First-principles data

HSE run on interstitial H near the Al2O3/In-terminated InP(001) interface, 1.5 Å into the InP from interface 2, the lower cation-terminated (001) face of InP against Al2O3, bonded to 1 P at charge +1, bonded to 2 In at charge -1 (remark: one site in one model; one charge is only metastable; this method missed its lab check) finished: E_T,vert(0→+1) − E_V(InP) = 1.26 eV, E_rel (q: 0 → +1, after the vertical transition) = 0.51 eV, mass-weighted displacement ΔQ between charge states +1 and 0 = 5.3 amu^½ Å
r2SCAN+rVV10 run on hydroxylated (001) face of monoclinic-phase ZrO2 bearing 7.5 bridging OH groups per square nanometer, Hf atom (in C6H17HfN2O; bonded to 2 N and O, and to 3 O of the surface) of the adsorbed product of the step O-Hf(NEtMe)3* + H2O → O-Hf(NEtMe)2(OH)* + HNEtMe (earlier: Hf(NEtMe)4 binds at O-H and loses NEtMe as HNEtMe), 0.93 nm⁻² coverage (remark: the product may have lower forms) finished: Hf-N bond distance = 2.07 Å, Hf-O bond distance = 2.09 Å, shortest Hf–O_surf bond distance = 2.17 Å, d_max(Hf–O) to the surface = 2.21 Å, height above the topmost non-hydrogen atom of the adsorbate-free surface = 1.1 Å
ωB97X-D3(BJ) run on gas-phase reaction HfCp2Cl2 + Si(NH2)4 → Hf(NH2)Cp2Cl + SiCl(NH2)3, second reactant: a molecular model of an amino group; surface modeled: silicon nitride finished: ΔS‡(298 K, 1 bar) relative to separated reactants on the singlet surface = -181.3 J/(mol K), ZPE contribution to ΔH‡ relative to the separated reactants on the singlet surface = 3.4 kJ/mol
PBEsol ΔSCF on r2SCAN+rVV10 geometries run on bare Ta(110) surface, Si atom (bonded to 2 N and 2 C) of intact adsorbed SiMe2(NMe2)2, 0.81 nm⁻² coverage (remark: not checked against measurements; at best metastable, as a reacted form is lower) finished: core-level Si 2p3/2 binding-energy shift (relative to Si bonded to 2 N and 2 C in gaseous SiMe2(NMe2)2, after adding the adsorbate-free surface's work function) = 0.98 eV